When Os on Ti's site in tetragonal SrTiO3 (I4/mcm) (charge +3, spin 1/2, about C1 symmetry, nucleus: Os with 6 O at 1.82 to 1.89 Å, part of the defect and with the most spin) is calculated with PBEsol on HSE06 geometries (remark: transition-metal guests' couplings missed their lab check; much of the isotropic part may be the PAW potential's error; the PAW potential made test molecules' isotropic parts too large; some of the distortion may be the host's own; the orbital term is left out, and may be large; the isotropic part lacks core polarization), the isotropic ¹⁸⁹Os hyperfine coupling a is -197 MHz. When the point defect Os(Hf) in baddeleyite-type HfO₂ (charge +3, spin 1/2, about C1 symmetry, nucleus: Os with 7 O at 1.83 to 2.16 Å, part of the defect and with the most spin) is calculated with DD-PBE0 on HSE06 geometries (remark: transition-metal guests' couplings missed their lab check; much of the isotropic part may be the PAW potential's error; the PAW potential made test molecules' isotropic parts too large; the orbital term is left out, and may be large; the isotropic part lacks core polarization), the isotropic ¹⁸⁹Os hyperfine coupling a is -312 MHz.